Q: What does r2SCAN+rVV10 give for cubic Al2LiPt (Fm-3m)?
A: The formation energy is -0.9 eV per atom.

Task: estimate the EV93 result for tetragonal GaO6PSr2 (I4/m) (cell parameters taken from Sr2GaSbO6).
Answer: calculated smallest direct gap 0.568 eV

Task: estimate the r²SCAN result for tetragonal B2La2NiPdRh4 (I4/mmm) (-1.5% uniaxial strain parallel to [001]) (remark: without LO-TO splitting).
Answer: highest zone-center phonon frequency 606 cm⁻¹

Task: estimate the HSE06 result for Ta2Co3Cu (R-3m) (+2.25% shear strain between [0001] and [1-100]).
Answer: lowest optical phonon at the zone centre (negative if imaginary) -52.82 cm⁻¹

Task: estimate the r²SCAN result for CrB-type VB (Cmcm).
Answer: lowest optical phonon at the zone centre (negative if imaginary) 285.7 cm⁻¹

Task: estimate the HSE06 result for triclinic ClCuF5LiSr (P1).
Answer: highest zone-centre vibration of the computed cell 483.3 cm⁻¹, largest spin moment on one atom 1.225 μB and energy of mixing from LiSrCuF6 and LiSrCuCl6 in the P312 structure 12.46 meV/atom

Q: What does LDA give for tetragonal K2MgS4Sn (I-42m) (cell parameters taken from K2MgGeS4)?
A: The calculated band gap is 2.5 eV.

Q: What does LDA give for monoclinic F5S2Si (C2/m) (remark: doubtful: it includes the strain energy of another functional's geometry)?
A: The formation energy is -2.3 eV per atom.